Simulation summary

With EAM (force field), we obtain for orthorhombic WTaAg₂ (space group Imm2, orthorhombic) (external pressure of 6 GPa) a volume of 16.8 Å³ per atom.